NaO (P-6m2, no. 187) was studied in AFQMC, where its E$_{coh}$ per atom equals 3.141 eV per atom.

ZrTiSe$_4$Br$_4$ (C2, no. 5) was studied in r2SCAN+D3(BJ), where its average distance from the Se site to its first coordination shell equals 2.303 Å.

Within DFT-r2SCAN, Hg$_2$Zn$_3$SSe$_4$ (R3m, no. 160) ((11-20)-plane biaxial strain: +3.6%) is found to have an average volume per atom of 26 Å³ per atom.

CsSrCO$_3$F (P-6m2, no. 187) ((11-20)-plane biaxial strain: -0.75%) was studied in DFT-PBEsol (remark: without LO-TO splitting), where its highest Γ-point phonon frequency equals 1439 1/cm.